Calculated properties

germanium (Fd-3m, no. 227), ordered Be-for-Ge substitution (1 per 16 Ge sites), neutral Ge15Be cell of symmetry F-43m, in shear on (111) along [11-2], other stresses relaxed | r2SCAN meta-GGA | distance between the Ge-Be neighbours that the load stretches most (at 17.5% shear strain): 2.303 Å | distance between the Ge-Be neighbours that the load stretches most (at 21% shear strain): 2.321 Å | distance between the Ge-Be neighbours that the load stretches most (at 24.5% shear strain): 2.342 Å | distance between the Ge-Be neighbours that the load stretches most (at 28% shear strain): 2.366 Å | distance between the Ge-Be neighbours that the load stretches most (at 31.5% shear strain): 2.387 Å | distance between the Ge-Be neighbours that the load stretches most (at 35% shear strain): 2.409 Å